{"compound": "I₃Cl", "space_group": "Cmc2₁", "method": "r²SCAN+rVV10", "electron density of states mass [m_e]": 4.4, "effective density of conduction states at 300 K [per cm³]": 2.3e+20, "distance to the next conduction band [eV]": 0.53, "hole mass [m_e]": 2.0, "hole density of states mass [m_e]": 4.0, "effective density of valence states at 300 K [per cm³]": 2e+20}
{"compound": "VSrTeO₆", "space_group": "P3̄1c", "method": "r2SCAN", "electron density of states mass [m_e]": 18, "effective density of conduction states at 300 K [per cm³]": 1.9e+21, "distance to the next conduction band of its spin [eV]": 0.00, "hole mass [m_e]": 7.7, "hole density of states mass [m_e]": 9.9, "effective density of valence states at 300 K [per cm³]": 7.9e+20}
{"compound": "Bi2CoMnO6", "space_group": "C2/c", "method": "r²SCAN+U", "electron density of states mass [m_e]": 0.66, "effective density of conduction states at 300 K [per cm³]": 1.4e+19, "distance to the next conduction band of its spin [eV]": 0.54, "distance to the conduction bottom of the other spin [eV]": 1.14, "hole mass [m_e]": 3.5, "hole density of states mass [m_e]": 3.8}
{"compound": "PuAg₂Br₆", "space_group": "P2₁/c", "method": "r²SCAN+rVV10", "electron density of states mass [m_e]": 11, "effective density of conduction states at 300 K [per cm³]": 9.1e+20, "distance to the next conduction band of its spin [eV]": 0.00, "distance to the conduction bottom of the other spin [eV]": 1.40, "hole mass [m_e]": 2.2, "hole density of states mass [m_e]": 2.7}
{"compound": "MnZnMg₁₄O₁₆", "space_group": "P4/mmm", "method": "r²SCAN+U", "electron density of states mass [m_e]": 0.37, "effective density of conduction states at 300 K [per cm³]": 5.6e+18, "distance to the next conduction band of its spin [eV]": 1.37, "hole mass [m_e]": 3.2, "hole density of states mass [m_e]": 6.6, "effective density of valence states at 300 K [per cm³]": 4.2e+20}
{"compound": "VBiCsCl₆", "space_group": "P312", "method": "r²SCAN+U+rVV10", "electron density of states mass [m_e]": 2.6, "effective density of conduction states at 300 K [per cm³]": 1.1e+20, "distance to the next conduction band of its spin [eV]": 0.28, "distance to the conduction bottom of the other spin [eV]": 0.04, "hole mass [m_e]": 29, "hole density of states mass [m_e]": 9.5}
{"compound": "wurtzite InAs", "method": "r²SCAN+rVV10", "electron density of states mass [m_e]": 0.019, "effective density of conduction states at 300 K [per cm³]": 6.7e+16, "distance to the next conduction band [eV]": 0.76, "hole mass [m_e]": 0.64, "hole density of states mass [m_e]": 0.98, "effective density of valence states at 300 K [per cm³]": 2.4e+19, "experimental value": "InAs (F-43m): hole mass 0.4 m_e (averaged)"}
{"compound": "NaTi2I6", "space_group": "C2", "method": "r²SCAN+U+rVV10", "electron density of states mass [m_e]": 2.1, "effective density of conduction states at 300 K [per cm³]": 7.5e+19, "distance to the next conduction band of its spin [eV]": 0.18, "distance to the conduction bottom of the other spin [eV]": 0.96, "hole mass [m_e]": 3.4, "hole density of states mass [m_e]": 3.8}
{"compound": "EuB₂S₄", "space_group": "P2₁/c", "method": "r2SCAN", "electron density of states mass [m_e]": 0.97, "effective density of conduction states at 300 K [per cm³]": 2.4e+19, "distance to the next conduction band of its spin [eV]": 0.00, "distance to the conduction bottom of the other spin [eV]": 0.14, "hole density of states mass [m_e]": 34, "effective density of valence states at 300 K [per cm³]": 4.9e+21}
{"compound": "C₁₃H₁₇NO₄S", "space_group": "P2₁", "method": "r²SCAN+rVV10", "electron density of states mass [m_e]": 12, "effective density of conduction states at 300 K [per cm³]": 1.1e+21, "distance to the next conduction band [eV]": 0.00, "hole mass [m_e]": 30, "hole density of states mass [m_e]": 13, "effective density of valence states at 300 K [per cm³]": 1.1e+21}
{"compound": "Fe₂TlRbCl₈", "space_group": "C2/m", "method": "r²SCAN+U+rVV10", "electron density of states mass [m_e]": 18, "effective density of conduction states at 300 K [per cm³]": 1.9e+21, "distance to the next conduction band of its spin [eV]": 0.00, "hole mass [m_e]": 6.0, "hole density of states mass [m_e]": 5.3, "effective density of valence states at 300 K [per cm³]": 3.1e+20}
{"compound": "PbCsI₂F", "space_group": "P4/mmm", "method": "r²SCAN+rVV10", "electron density of states mass [m_e]": 0.93, "effective density of conduction states at 300 K [per cm³]": 2.2e+19, "distance to the next conduction band [eV]": 0.00, "hole mass [m_e]": 0.21, "hole density of states mass [m_e]": 0.22, "effective density of valence states at 300 K [per cm³]": 2.6e+18}
{"compound": "MnCuNa₂F₈", "space_group": "C2/m", "method": "r²SCAN+U", "electron density of states mass [m_e]": 8.6, "effective density of conduction states at 300 K [per cm³]": 6.3e+20, "distance to the next conduction band of its spin [eV]": 0.10, "hole mass [m_e]": 32, "hole density of states mass [m_e]": 22, "effective density of valence states at 300 K [per cm³]": 2.5e+21}
{"compound": "C18H20", "space_group": "P21/c", "method": "r²SCAN+rVV10", "electron density of states mass [m_e]": 5.6, "effective density of conduction states at 300 K [per cm³]": 3.3e+20, "distance to the next conduction band [eV]": 0.00, "hole mass [m_e]": 9.8, "hole density of states mass [m_e]": 12, "effective density of valence states at 300 K [per cm³]": 1.1e+21}
{"compound": "RhI₃", "space_group": "R3̄", "method": "r²SCAN+rVV10", "electron density of states mass [m_e]": 6.2, "effective density of conduction states at 300 K [per cm³]": 3.8e+20, "distance to the next conduction band [eV]": 0.00, "hole mass [m_e]": 2.3, "hole density of states mass [m_e]": 7.3, "effective density of valence states at 300 K [per cm³]": 4.9e+20}
{"compound": "MnAg₂F₆", "space_group": "C2/m", "method": "r²SCAN+U", "electron density of states mass [m_e]": 4.2, "effective density of conduction states at 300 K [per cm³]": 2.1e+20, "distance to the next conduction band of its spin [eV]": 0.00, "distance to the conduction bottom of the other spin [eV]": 0.97, "hole mass [m_e]": 3.8, "hole density of states mass [m_e]": 4.2}